[DFT-PBEsol] CuAl2 (No. 140), chemical (antisite) disorder, long-range order parameter 0.51, where 1 is ordered and 0 random (remark: the lattice partly rebuilt itself on relaxing; a cell changed shape, which a film might not allow): d_min(Cu–Cu) = 2.34 angstrom, minimum interatomic distance r_min for Cu-Al pairs = 2.34 angstrom, d_min(Al–Al) = 2.51 angstrom
[DFT-PBEsol] CuAl (No. 12), aluminum atoms randomly occupying copper lattice sites, 3.0 per 100 lattice sites, or 6% of the Cu sites: d_min(Cu–Cu) = 2.50 angstrom, minimum interatomic distance r_min for Cu-Al pairs = 2.34 angstrom, d_min(Al–Al) = 2.52 angstrom
[DFT-PBEsol] RhAl (No. 221), copper atoms randomly occupying aluminum lattice sites, 6.1 per 100 lattice sites, or 12% of the Al sites: d_min(Cu–Cu) = 2.90 angstrom, minimum interatomic distance r_min for Cu-Al pairs = 2.90 angstrom, minimum interatomic distance r_min for Cu-Rh pairs = 2.55 angstrom, d_min(Al–Al) = 2.92 angstrom, minimum interatomic distance r_min for Al-Rh pairs = 2.50 angstrom, d_min(Rh–Rh) = 2.93 angstrom